DFT-r2SCAN gives cubic hafnium carbide HfC (Fm-3m) (under uniaxial tension along [111], all other stress components relaxed) a transverse strain perpendicular to the loading direction and to [1-10] at 1% tensile strain of -0.2 %, a transverse strain perpendicular to the loading direction and to [1-10] at 2.5% tensile strain of -0.5 %, a transverse strain perpendicular to the loading direction and to [1-10] at 5% tensile strain of -0.9 %, a transverse strain perpendicular to the loading direction and to [1-10] at 7.5% tensile strain of -1.2 %, a transverse strain perpendicular to the loading direction and to [1-10] at 10% tensile strain of -1.5 % and a transverse strain perpendicular to the loading direction and to [1-10] at 12.5% tensile strain of -1.8 %.